Computed values

Compound	Space group	System	Method	Remark	E_form at the VBM (q = +1) [eV]	E_form at the VBM (q = -1) [eV]
RbTiO(PO4)	Pna21	Rb vacancy, site 4a at 0.11 0.19 0, in the growth that favours it most	r²SCAN with HSE06 band edges	further charges may be stable	0.55	2.84